Q: What does hybrid DFT (HSE06) give for In3GaAl4N8 [Cm]?
A: The calculated largest energy gap near the Fermi level is 2.301 eV and the calculated E_gap (HOMO-LUMO) is 2.301 eV.

Task: estimate the r2SCAN+D3(BJ)+SOC result for Be12Nb [I4/mmm].
Answer: density of states N(E) averaged over approximately EF ± 0.4 eV 0.178 states/eV per atom

Q: What does DFT (PBEsol) give for Si substituting for Ge in Sc2CoAl4Ge2 [I4/mmm] (1 in 8)?
A: The density of states N(E) averaged over approximately EF ± 0.4 eV is 0.314 states/eV per atom.

Q: What does GAM give for CaNi4Sn6 [I-42m]?
A: The density of states N(E) averaged over approximately EF ± 0.4 eV is 0.500 states/eV per atom.

Q: What does hybrid DFT (HSE06) give for stannic sulfide [I4_1/amd]?
A: The calculated largest energy gap near the Fermi level is 2.013 eV and the calculated E_gap (HOMO-LUMO) is 2.013 eV.
Experimentally, SnS2 (P-3m1) has a band gap of 2.31 eV.

Q: What does DFT (PBEsol) give for a neutral Ga vacancy (7-fold site) in BaCo2Ga3 [Cmcm] (24-atom cell)?
A: The avg. 1NN radial relaxation around the defect (+ outward, − inward) is -0.020 Å and the largest displacement of a host atom is 0.226 Å.

Task: estimate the hybrid DFT (HSE06) result for an arsenic dopant on a titanium site (As_Ti) in 1T-titanium(IV) selenide (site fraction 1/9).
Answer: density of states N(E) averaged over approximately EF ± 0.4 eV 0.206 states/eV per atom

Task: estimate the DFT (r2SCAN) result for FePt2Ni6 [C2/m].
Answer: closest atom–atom distance 2.437 Å

Task: estimate the MS1 result for Rb2TeAt6 [I4/m].
Answer: mh* (harmonic average over directions) 0.776 m_0

Task: estimate the DFT (PBEsol) result for a neutral ruthenium monovacancy (V_Ru) (4-fold site) in ZrRu6P4 [P-6m2] (33 atoms per supercell).
Answer: density of states N(E) averaged over approximately EF ± 0.4 eV 0.455 states/eV per atom

Task: estimate the PET-OMat-S (machine-learned potential) result for neutral cobalt on the niobium site (Co_Nb) in NbCo4Cu [F-43m] (pure-element reservoirs, 24-atom supercell).
Answer: E_form 1.85 eV

Task: estimate the HISS result for a neutral Se vacancy (next to 1 Cd, 2 Mg and 1 Zn) in Mg2CdZnSe4 [Cm] (32-atom cell).
Answer: calculated largest energy gap near the Fermi level 2.128 eV and calculated E_gap (HOMO-LUMO) 2.128 eV

Task: estimate the rev-vdW-DF2 result for YNiAl3 [Pnma].
Answer: density of states N(E) averaged over approximately EF ± 0.4 eV 0.453 states/eV per atom

Q: What does SevenNet-0 (machine-learned potential) give for Li2CaI4 [C2/m] (remark: without LO-TO splitting)?
A: The top zone-centre optical mode is 289 1/cm.

Q: What does hybrid DFT (HSE06) give for a niobium dopant on a tungsten site (Nb_W) in Ca2MnWO6 [P2_1/c] (site fraction 1/4) (remark: not the ground state)?
A: The calculated E_gap (HOMO-LUMO) is 1.695 eV, the net magnetic moment of the simulation cell (spin only) is 19 μB and the maximum atom-resolved spin moment is 4.381 μB.

Task: estimate the rVV10 result for a hydrogen dopant on an oxygen site (H_O) in Sr4Bi2O [P2_1/m] (site fraction 1/4).
Answer: net magnetic moment of the simulation cell (spin only) 0.924 μB and maximum atom-resolved spin moment 0.019 μB